Calculated properties

When a (100) slab of FeScSi in P4/nmm, no. 129 (9.7 Å film) is calculated with HSE12s, the average DOS within approximately ±0.2 eV of the Fermi level is 0.350 states/eV per atom, the degree of spin polarisation around E_F is 32.75 % and the highest spin moment of any atom is 2.802 Bohr magnetons.
When substitutional Al on the Pt site (12-fold site) in AsCrPt5 in P4/mmm, no. 123 (1 in 20) is calculated with PBEsol, the a-axis lattice constant is 3.900 Å, the unit-cell parameter c is 7.136 Å, the mean distance between the dopant and its 12 nearest neighbours is 2.716 Å and the volume change per atom is 0.382 %.